{"compound": "Nb2AlGa", "space_group": "Fdd2", "method": "r2SCAN", "remark": "doubtful", "energy relative to the P2/c ordering [meV/atom]": -15.31}